DFT results

The complex formed by a N atom occupying an O lattice site and interstitial H (N_O–H_i) in argutite (germanium oxide) was studied in PBE0 (remark: N_O–H_i(+6) can rearrange into a lower defect; N_O–H_i(+6) may not be converged; N_O–H_i(+4) may not be converged; the host may rearrange around N_O–H_i(+6)), where its (6+/4+) thermodynamic transition level above the valence band edge equals 0.49 eV.
Within hybrid DFT (HSE06), a P atom occupying a S lattice site (P_S) in cobalt arsenic sulfide in Pmn2_1 is found to have a (0/-) thermodynamic transition level above the valence band edge of 0.01 eV and a (0/-) thermodynamic transition level below the conduction band edge of 0.80 eV.